Simulation summary

We ran HSE06 hybrid DFT on Mg5Ge2N6 [Pmma, no. 51] and found that its formation energy per atom is -0.58 eV/atom.
When TlPbAl3SiO8 [Pc, no. 7] is calculated with r2SCAN meta-GGA, the formation energy per atom is -2.71 eV/atom.
When Hf4C3Br2 [P-3m1, no. 164] is calculated with r2SCAN meta-GGA, the formation energy per atom is -1.23 eV/atom.
When BaZn2As2 [P-3m1, no. 164] is calculated with r2SCAN meta-GGA, the formation energy per atom is -0.80 eV/atom.
We ran r2SCAN meta-GGA on Ag2Be6GaAlO10 [P-3m1, no. 164] and found that its formation energy per atom is -2.47 eV/atom.
When K4ZnMnV4O14 [P-4, no. 81] is calculated with r2SCAN+U, the formation energy per atom is -2.36 eV/atom.
We ran optB86b-vdW on H2O [Cmc21] and found that its formation energy per atom is -1.03 eV/atom. In the lab, H2O (ice, P63/mmc) shows a formation enthalpy of -292.72 kJ/mol (298 K).
We ran HSE06 hybrid DFT on Ga2HfSnO7 [P-1, no. 2] and found that its formation energy per atom is -2.27 eV/atom.